We ran transition-state theory on r2SCAN+rVV10 on the reaction O-H* + HfCl4 → O-HfCl3* + HCl at a full inhibitor layer of 1,3-dimethylimidazol-2-ylidene (bound by IMe + H* → C5H9N2*; 0.8 per nm²) on amorphous HfO2 with 6.7 OH per nm² (1.19 nm² cell, gas at 10 Pa) (remark: not checked against measurements; from a constrained structure, not a true saddle; one patch of a glass that a learned potential made; the products lie above the transition state; with estimated vibrations) and found that its log10 of the net rate per site in s⁻¹ at 150 °C, ignoring competing reactions is -6.2, its log10 of the net rate per site in s⁻¹ at 250 °C, ignoring competing reactions is -1.9 and its log10 of the net rate per site in s⁻¹ at 350 °C, ignoring competing reactions is 1.0.